Calculated properties

DFT-r2SCAN predicts that La9In2Ga in P4/mmm has an orbital-resolved DOS at EF for La 5d (eV⁻¹ per La atom) of 1.24, an orbital-resolved DOS at EF for La 4f (eV⁻¹ per La atom) of 0.13, an orbital-resolved DOS at EF for In 5s (eV⁻¹ per In atom) of 0.008, an orbital-resolved DOS at EF for In 5p (eV⁻¹ per In atom) of 0.61, an orbital-resolved DOS at EF for Ga 4s (eV⁻¹ per Ga atom) of 0.008 and an orbital-resolved DOS at EF for Ga 4p (eV⁻¹ per Ga atom) of 0.66.